Simulation summary

Σ3(44-5)/(-2-27)[1-10] asymmetric tilt GB in bcc Mo / r2SCAN + Landauer transport (remark: this method missed its lab check; may not be converged) / specific resistance: 0.697 fΩ m² / mean electron reflection probability (incident from the (44-5) grain): 45.5 % / mean electron reflection probability (incident from the (-2-27) grain): 46.3 % / Landauer conductance per area: 0.6587 ×10¹⁵ S/m²